Calculated properties

We ran PBEsol on a slab cut parallel to the (100) plane of Al3Mn (roughly 9 Å in thickness, outermost Al sites occupied by In) and found that its mean distance to the nearest neighbour is 2.423 Å, its height between the outermost atoms is 8.357 Å and its distance from a replaced site to the nearest atom of the rest of the film is 2.646 Å.
We ran r²SCAN+SOC on a (10-10)-oriented In3AuCa3Ge2 surface (space group P-62m) (thickness t = 6.3 Å) (remark: doubtful: it includes the strain energy of another functional's geometry) and found that its surface energy is 0.95 J/m2.
We ran HISS on a (010)-oriented ZnCdMgTe3 surface (space group Imm2) (thickness t = 4.5 Å) and found that its ionization potential is 6.31 eV.
When the neutral lanthanum vacancy (VLa) in LaCaN4 (space group C2) (24-atom host supercell, chemical potentials taken from the elemental phases) is calculated with HSE06 (remark: doubtful: it includes the strain energy of another functional's geometry), the formation energy is 4.00 eV.
When La2CoPtO6 (space group P21/c) is calculated with HSE06 (remark: doubtful: it includes the strain energy of another functional's geometry), the formation energy is -2.32 eV/atom.
We ran MACE-MPA-0+D3(BJ) (machine-learned potential) on a two-dimensional crystal of ZrHf4S5Se5 (space group Cm) (1 monolayer) and found that its formation energy is -1.43 eV/atom.
When the (010) surface of Ti3Pt2NiSi3 (space group Imm2) (12.2 Å film) is calculated with PBEsol, the surface energy is 2.28 J/m2.
When a (001)-oriented AlIn6Mg5 surface (space group Immm) (thickness t = 6.8 Å) is calculated with PBEsol, the surface energy is 0.68 J/m2.
We ran PBEsol+DMFT on RuFe3P4 (space group C2) and found that its largest lasting moment of a d shell in the paramagnet is 0.278 μB, its largest instantaneous moment of a d shell is 1.701 μB and its mass enhancement of the quasiparticles is 1.368.
When AlGa4In2ScAs8 (space group Pm) is calculated with mTASK, the hole mass (harmonic mean over directions) is 0.263 m_e.
We ran PBEsol on MoNb2Ti4 (space group P-1) and found that its calculated band gap is 0.00 eV.
When iridium-site silver (AgIr) in IrHf2 (space group I4/mcm) (doped with 25% silver) is calculated with r²SCAN, the lattice constant a is 6.506 Å, the lattice constant c is 5.613 Å, the mean distance from the doped site to its 10 nearest neighbours is 2.844 Å and the change in volume per atom is 0.303 %.